According to r²SCAN+U, monoclinic RbBa23Co7O36(NO4) (Pm, No. 6) (remark: the magnetic order is undecided) has a magnetic moment of 0.07 μB/atom.
According to r²SCAN+U, tetragonal Ti2SiO5 (I41/amd, No. 141) has a magnetic moment of 0.00 μB/atom.
According to DFT-r2SCAN, Yb4ZrN4 (C2/m) (remark: the magnetic order is undecided) has a magnetic moment of 0.24 μB/atom.
According to SCAN, HfMnSi (Pnma) has a magnetic moment of 0.00 μB/atom.
At the r²SCAN+rVV10 level, hexagonal Ga4Te3Se (P63/mmc, No. 194) shows a magnetic moment of 0.00 μB/atom.
According to r²SCAN+U, orthorhombic LiAlCr2V2O8 (C2221, No. 20) has a magnetic moment of 0.14 μB/atom.
At the DFT-r2SCAN level, cubic Hf3As3Te (I-43m, No. 217) shows a magnetic moment of 0.00 μB/atom.
According to DFT-r2SCAN, tetragonal KGaO2 (I-42d, No. 122) has a magnetic moment of 0.00 μB/atom.
At the r²SCAN+rVV10 level, HfMoCo2Si2 (Pmc21) (remark: the magnetic order is undecided) shows a magnetic moment of 0.00 μB/atom.
At the DFT-r2SCAN level, trigonal NaTi2O2N (P-3m1, No. 164) shows a magnetic moment of 0.00 μB/atom.
At the DFT-r2SCAN level, monoclinic LiSr3AlAs2Se2 (P2/m, No. 10) shows a magnetic moment of 0.00 μB/atom.
At the r²SCAN+rVV10 level, hexagonal Ca3Sc8In3S16 (P63/mmc, No. 194) shows a magnetic moment of 0.00 μB/atom.
At the DFT-r2SCAN level, hexagonal AlHf4N3 (P63/mmc, No. 194) shows a magnetic moment of 0.00 μB/atom.
According to r²SCAN+rVV10, monoclinic SnSe2 (C2/m, No. 12) has a magnetic moment of 0.00 μB/atom.
At the DFT-r2SCAN level, orthorhombic CaCo2Si2 (Pnma, No. 62) shows a magnetic moment of 0.00 μB/atom.
According to DFT-r2SCAN, tetragonal Ra4CuAsS3 (P4/nmm, No. 129) has a magnetic moment of 0.00 μB/atom.
According to DFT-r2SCAN, trigonal Ta2Si2C5 (P-3m1, No. 164) has a magnetic moment of 0.00 μB/atom.
According to r²SCAN+rVV10, rhombohedral RbScTeSe (R3m, No. 160) has a magnetic moment of 0.00 μB/atom.
At the DFT-r2SCAN level, W10Ge10Si9 (Amm2) shows a magnetic moment of 0.00 μB/atom.
According to DFT-r2SCAN, tetragonal CsSc2ThTe2 (P4/mmm, No. 123) has a magnetic moment of 0.00 μB/atom.
At the DFT-r2SCAN level, tetragonal Ba6Sr21O26 (I4mm, No. 107) shows a magnetic moment of 0.00 μB/atom.
According to r²SCAN+rVV10, RbKLi2O2 (C2/m) has a magnetic moment of 0.00 μB/atom.
According to r²SCAN+rVV10, cubic Y2O3 has a magnetic moment of 0.00 μB/atom.
According to r²SCAN+rVV10, tetragonal Ba2Nd2Mg2H (I-4, No. 82) (remark: 4f moments left out; the magnetic order is undecided) has a magnetic moment of 0.10 μB/atom.
According to DFT-r2SCAN, orthorhombic TiW2O6 (Pbcn, No. 60) has a magnetic moment of 0.00 μB/atom.
According to DFT-r2SCAN, trigonal Ni9Cu3O (P-31m, No. 162) has a magnetic moment of 0.00 μB/atom.
At the DFT-r2SCAN level, orthorhombic Ba3Sc2Cu6Ga2O5 (Pmm2, No. 25) shows a magnetic moment of 0.00 μB/atom.
At the DFT-r2SCAN level, trigonal Li4MgZr3N6 (P3m1, No. 156) shows a magnetic moment of 0.00 μB/atom.
At the r²SCAN+rVV10 level, orthorhombic CaBiN (Cmcm, No. 63) shows a magnetic moment of 0.00 μB/atom.
At the r²SCAN+rVV10 level, trigonal SrHf2N3 (P-3m1, No. 164) shows a magnetic moment of 0.00 μB/atom.
At the DFT-r2SCAN level, NaCu2O4 (P2/c) shows a magnetic moment of 0.00 μB/atom.
At the DFT-r2SCAN level, tetragonal LiNd5S8 (I-4, No. 82) (remark: 4f moments left out) shows a magnetic moment of 0.00 μB/atom.